Calculated properties

Task: estimate the DFT (PBE) result for HfNbZrTiO8 in I-4 (remark: doubtful: the cell and its end members may not have kept one structure).
Answer: energy of mixing from Hf2ZrTiO8 and Nb2ZrTiO8 in the I-42m structure -3.119 meV/atom